4H-SiC, substitutional Ta on the Si site (TaSi), 4H polytype, charge 0, spin 1/2, on the quasi-cubic site of Si, about C1 symmetry, nucleus: Si with 4 C at 1.85 to 1.89 Å, 3.18 Å from the atom with the most spin, mean of 2 alike by PBEsol on HSE06 geometries (remark: not fully relaxed) → net spin on the atom (in its Voronoi cell) 0.014 electrons
zinc-blende GaAs (F-43m), Si on Ga's site next to interstitial H, charge +1, spin 1/2, about C3v symmetry, nucleus: Si with 1 H at 1.54 Å and 3 As at 2.36 Å, part of the defect, 3.4 Å from the atom with the most spin by PBEsol on HSE06 geometries (remark: this charge is never the stable one) → net spin on the atom (in its Voronoi cell) 0.124 electrons
m-HfO2, Ti–S complex (TiHf–SO), charge -2, spin 1, on the O site with 3 Hf at a mean 2.08 Å, about C1 symmetry, nucleus: Ti with 6 O at 2.16 to 2.31 Å and 1 S at 2.33 Å, part of the defect and with the most spin by DD-PBE0 on HSE06 geometries → net spin on the atom (in its Voronoi cell) 1.557 electrons
diamond cubic Si (Fd-3m), S–In complex (SSi–InSi), charge 0, spin 1/2, about C3v symmetry, nucleus: In with 3 Si at 2.52 Å and 1 S at 2.69 Å, part of the defect, 3.99 Å from the atom with the most spin by r2SCAN on HSE06 geometries (remark: probably depends on the cell's size) → net spin on the atom (in its Voronoi cell) 0.015 electrons
cubic Y2O3 (Ia-3), Zr–Ge complex (ZrY–GeY), charge +1, spin 1/2, on the Y site with 6 O at a mean 2.28 Å and the Y site with 6 O at a mean 2.28 Å, about C1 symmetry, nucleus: O with 1 Zr at 2.00 Å and 2 Y at 2.21 to 2.30 Å, 3.04 Å from the atom with the most spin by r2SCAN on HSE06 geometries (remark: this charge is never the stable one) → net spin on the atom (in its Voronoi cell) 0.053 electrons
ZrHfO4 (Pc), Sc–C complex (ScHf–CO), polar orthorhombic phase, Hf and Zr in alternate (001) planes, charge 0, spin 1/2, on the O site with 2 Hf and 1 Zr at a mean 2.11 Å, about C1 symmetry, nucleus: Sc with 6 O at 2.03 to 2.28 Å and 1 C at 2.26 Å, part of the defect, 2.26 Å from the atom with the most spin by HSE06 hybrid DFT (remark: this charge is never the stable one) → net spin on the atom (in its Voronoi cell) 0.008 electrons, net s spin on the atom (in its PAW sphere) -0.001 electrons, net p spin on the atom (in its PAW sphere) 0.001 electrons, net d spin on the atom (in its PAW sphere) 0.006 electrons
diamond-cubic Ge (Fd-3m), S–Ga complex (SGe–GaGe), at the measured lattice, charge 0, spin 1/2, about C3v symmetry, nucleus: Ge with 4 Ge at 2.45 Å, 6.11 Å from the atom with the most spin, mean of 6 alike by PBEsol on HSE06 geometries (remark: the cell is far too small for this state; sensitive to the k-mesh) → net spin on the atom (in its Voronoi cell) 0.012 electrons
monoclinic ZrO2 (P2_1/c), Sc–Nb complex (ScZr–NbZr), charge -1, spin 1/2, about C1 symmetry, nucleus: Zr with 7 O at 2.04 to 2.29 Å, 3.41 Å from the atom with the most spin by PBEsol on HSE06 geometries → net spin on the atom (in its Voronoi cell) 0.017 electrons